Computed values

[GGA-PBEsol] PuRu2Si2 in I4/mmm, (100) surface, 4.1 Å film (remark: doubtful: the result may have an error that comes from the set-up or the analysis): maximum site-projected spin moment = 4.875 μB